Computed values

According to r2SCAN+rVV10, the (110) surface of Sr4Mg3Zn2 (C2/m) (8.5 Å film) has a surface energy of 0.8 J/m².
According to PBEsol, the (110) surface of La2AuP2O (C2/m) (11.9 Å film) has a surface energy of 1.2 J/m².
At the SOGGA level, the (010) surface of Ag5Al (Cmmm) (6.0 Å film) shows a surface energy of 1.3 J/m².
According to r²SCAN, the (001) surface of BaAg2HfSe4 (I222) (4.2 Å film) has a surface energy of 0.3 J/m².
According to HSE06, the (110) surface of Mg2Nb2O7 (C2/m) (5.2 Å film) has a surface energy of 0.7 J/m².
According to HSE12, the (110) surface of BaGaTaO5 (C2/c) (10.7 Å film) (remark: doubtful: it includes the strain energy of another functional's geometry) has a surface energy of 0.7 J/m².
At the PET-OMat-S (machine-learned potential) level, the (10-10) surface of V3Cr3Ge2 (R32) (7.5 Å film) shows a surface energy of 2.4 J/m².
At the PBEsol level, Cs2PbCl2At2 (100) (I4/mmm, No. 139) (film thickness 8.5 Å) shows a surface energy of 0.1 J/m².
According to EAM (force field), W7Ag (100) (Cmmm, No. 65) (film thickness 6.3 Å) has a surface energy of 2.7 J/m².
At the MS0 level, MgScPtAu (110) (F-43m, No. 216) (film thickness 6.9 Å) (remark: doubtful: it includes the strain energy of another functional's geometry) shows a surface energy of 1.3 J/m².
According to HSE12s, Ir8Pt (100) (I4/mmm, No. 139) (film thickness 16.3 Å) (remark: doubtful: it includes the strain energy of another functional's geometry) has a surface energy of 3.4 J/m².
According to MACE-MPA-0 (machine-learned potential), the (010) surface of Sc3NiCu2 (Cmmm) (20.2 Å film) has a surface energy of 1.2 J/m².
According to LDA, NbNi4 (001) (Imma, No. 74) (film thickness 12.2 Å) (remark: doubtful: it includes the strain energy of another functional's geometry) has a surface energy of 2.7 J/m².
According to r2SCAN+SOC, In3Sb2 (10-10) (P-3m1, No. 164) (film thickness 12.7 Å) has a surface energy of 0.4 J/m².
At the PET-OMat-S (machine-learned potential) level, the (11-20) surface of U2PN2 (P-3m1) (5.6 Å film) shows a surface energy of 1.5 J/m².
At the PET-OMat-S (machine-learned potential) level, MgAgCuIn (110) (F-43m, No. 216) (film thickness 6.9 Å) (remark: doubtful: the cells may differ in a second way, such as a distortion that only some of them made, so their differences needn't come from the stated change) shows a surface energy of 0.7 J/m².
At the PBEsol level, CrAlF6 (11-20) (R-3, No. 148) (film thickness 5.0 Å) shows a surface energy of 0.9 J/m².
At the MACE-MPA-0 (machine-learned potential) level, GaSn2Bi (110) (I-42d, No. 122) (film thickness 9.1 Å) shows a surface energy of 0.4 J/m².
At the r2SCAN+SOC level, the (10-11) surface of Nb3W2Mo2 (R-3m) (3.8 Å film) (remark: doubtful: it includes the strain energy of another functional's geometry) shows a surface energy of 3.3 J/m².
According to HSE06, the (010) surface of gallium monosulfide (GaS) (Pnnm, No. 58) (film thickness 9.3 Å) (remark: doubtful: it includes the strain energy of another functional's geometry) has a surface energy of 1.2 J/m².
According to r²SCAN, FrLiHgSe2 (100) (I-4m2, No. 119) (film thickness 6.6 Å) has a surface energy of 0.4 J/m².
According to HSE06, Sr4CaO5 (110) (I4/m, No. 87) (film thickness 5.6 Å) has a surface energy of 1.0 J/m².
At the PBEsol level, VNi3 (10-10) (P6_3/mmc, No. 194) (film thickness 8.5 Å) shows a surface energy of 2.7 J/m².
At the LDA level, Mg4Ga2N (110) (I4_1/amd, No. 141) (film thickness 4.5 Å) (remark: doubtful: it includes the strain energy of another functional's geometry) shows a surface energy of 1.2 J/m².
At the r²SCAN level, Ta2NbCN2 (11-20) (P3m1, No. 156) (film thickness 4.4 Å) shows a surface energy of 3.2 J/m².
At the PET-MAD-S 1.6 (machine-learned potential) level, the (110) surface of LiMgPdSn (F-43m) (4.5 Å film) shows a surface energy of 0.9 J/m².
According to HISS, the (010) surface of MgCdZnTe3 (Imm2) (4.5 Å film) (remark: doubtful: it includes the strain energy of another functional's geometry) has a surface energy of 0.3 J/m².
According to PBEsol, BaRh2Sn (10-10) (P6_3/mmc, No. 194) (film thickness 3.9 Å) has a surface energy of 1.3 J/m².
At the SCAN+rVV10 level, the (11-20) surface of RuTlF6 (R-3m) (11.6 Å film) (remark: doubtful: it includes the strain energy of another functional's geometry) shows a surface energy of 0.2 J/m².
According to PBEsol, L12 Pd3Cu (311) (film thickness 11.5 Å) has a surface energy of 2.0 J/m².
According to vdW-DF3-opt1, the (010) surface of LaCuO3 (Ama2) (12.7 Å film) (remark: doubtful: it includes the strain energy of another functional's geometry) has a surface energy of 1.2 J/m².
At the PBEsol level, Zr2AuAg (110) (P4/mmm, No. 123) (film thickness 8.6 Å) shows a surface energy of 1.6 J/m².